amorphous Al<sub>22.1</sub>Si<sub>11.7</sub>Na<sub>6.4</sub>O<sub>59.8</sub> was studied in r²SCAN+rVV10 (remark: a learned potential made the glass), where its ρ equals 2.628 g/cc, its modulus of elasticity equals 92.7 GPa, its mean coordination of the cations equals 4.38, its mean bond length equals 1.865 Å and its formation energy per atom equals -3.03 eV atom⁻¹. amorphous Hf<sub>18.3</sub>Zr<sub>8.7</sub>Ti<sub>6.3</sub>O<sub>66.7</sub> was studied in r²SCAN+rVV10 (remark: a learned potential made the glass), where its ρ equals 7.475 g/cc, its modulus of elasticity equals 138 GPa, its mean coordination of the cations equals 6.33, its mean bond length equals 2.087 Å and its formation energy per atom equals -3.62 eV atom⁻¹.